Cs2MoSe4 (Pnma) | r2SCAN+rVV10 | Cs-projected mean phonon frequency: 56 1/cm | Mo-projected mean phonon frequency: 241 1/cm | Se-projected mean phonon frequency: 124 1/cm